Calculated properties

tetragonal K2NaVOF5 [I4mm] was studied in r2SCAN+U, where its per-atom electron population of the occupied F(2p) states equals 5.7 and its fluorine 2p band centre (filled states only, valence band top at zero) equals -4.19 eV.
Within DFT (r2SCAN), Tl2Zn(SeO4)2·6H2O [P21/c] is found to have an effective mass of electrons at an angle of 3° to the crystallographic c axis of 0.89 mₑ, an effective mass of electrons at an angle of 3° to the normal of the (100) plane of 0.96 mₑ and an effective electron mass in the b direction of 2.4 mₑ.
Within r2SCAN shifted to the HSE06 gap, trigonal Pb3Mg3(TeO6)(PO4)2 [P321] is found to have a direct absorption edge (α = 1 μm⁻¹) of 5.29 eV, a calculated excess of the optical onset over the energy gap of 0.53 eV, a direct absorption edge (α = 10 μm⁻¹) of 5.74 eV, an α at 589 nm (direct transitions only) of 0.00 per μm and an ideal solar cell efficiency for a 0.5 μm thick absorber with direct absorption only of 0.0 %.
triclinic Mn6O7F5 [P1] was studied in hybrid DFT (HSE06), where its calculated bandgap equals 1.05 eV.
monoclinic YCu2O4 [C2/c] was studied in DFT (r2SCAN), where its energy above the hull (EAH) equals 0.0 meV per atom, its cohesive energy Ec equals 5.23 eV per atom and its mass density equals 6.13 g/cc.
Within DFT (r2SCAN), monoclinic Ba2Au2Sn [C2/c] is found to have a maximum ρλ over the transport axes of 137 ×10⁻¹⁶ Ω m².
orthorhombic Sc4AuS2 [Cmcm] was studied in DFT (r2SCAN), where its ħω_p (intraband, unscreened) equals 2.51 eV, its minimum unscreened ħω_p over polarizations equals 1.65 eV, its lowest-energy plasmon equals 12.91 eV, its plasmonic FOM (−Re ε/Im ε) at 633 nm equals 0.10, its total solar absorptance of an opaque surface equals 49 % and its fraction of daylight transmitted by a 10-nm-thick film equals 41 %.
Pb2Sn3S8 [C2/m] was studied in r2SCAN+rVV10, where its heat of formation equals -0.51 eV per atom.
hexagonal Ba4SrIn5Sn [P-6m2] was studied in DFT (r2SCAN), where its ε″ (interband, 3 eV) equals 13 and its ε″ (interband, 5 eV) equals 4.2.
Within DFT (r2SCAN), orthorhombic LaYPd3 [Cmcm] is found to have an intensity reflection coefficient at 450 nm of 50 %, an intensity reflection coefficient at 550 nm of 47 %, an intensity reflection coefficient at 633 nm of 44 % and an intensity reflection coefficient at 650 nm of 44 %.
Within DFT (r2SCAN), monoclinic Zr2CoAs [P21/m] is found to have a bulk elastic modulus of 137 GPa.
KSmSe2 [R-3m] was studied in r2SCAN+rVV10, where its mean Bader atomic volume of potassium equals 21.3 Å3, its mean Bader atomic volume of samarium equals 18.7 Å3 and its mean Bader atomic volume of selenium equals 39.2 Å3.
Within DFT (r2SCAN), kagome Fe3Sn2 [R-3m] is found to have a per-atom electron population of the occupied Fe(3d) states of 6.8, a barycentre of the filled part of the Fe 3d band referenced to the Fermi energy of -2.62 eV, a per-atom electron population of the occupied Sn(5s) states of 1.5, a barycentre of the filled part of the Sn 5s band referenced to the Fermi energy of -7.86 eV, a per-atom electron population of the occupied Sn(5p) states of 2.9 and a barycentre of the filled part of the Sn 5p band referenced to the Fermi energy of -3.59 eV.
monoclinic AgBi2F8 [C2/m] was studied in r2SCAN shifted to the HSE06 gap, where its 589 nm refractive index for polarization 24° off the c-axis equals 1.88, its index of refraction along b at a wavelength of 589 nm equals 2.24 and its refractive index at 589 nm in a direction 42° from the a axis equals 2.39.
Within DFT (r2SCAN), orthorhombic Mg5CuAu6 [Immm] is found to have a mean atoms-in-molecules (AIM) charge on Mg of 1.62 e, a mean atoms-in-molecules (AIM) charge on Cu of 0.28 e and a mean atoms-in-molecules (AIM) charge on Au of -1.40 e.
SrPdAuZn [R3m] was studied in DFT (r2SCAN), where its heat of formation equals -0.63 eV per atom.